First-principles data

At the r2SCAN+rVV10 level, Cr2CH2 [P-3m1] shows a density of 5.31 g/cm³, an energy above competing phases of 89 meV/atom, a cohesive energy of 4.02 eV/atom and a states at Fermi level of 0.46 per eV per atom. At the DFT-r2SCAN level, BaSi6ON8 [Pnnm] shows a density of 3.76 g/cm³ and an energy above competing phases of 18 meV/atom.